Simulation summary

Bi4AuMo2ReO16 in P1 was studied in HSE06, where its computed least direct gap equals 1.69 eV.
Within r2SCANh, NaLa7Ta7IO32 in P1 is found to have a computed band gap of 4.5 eV.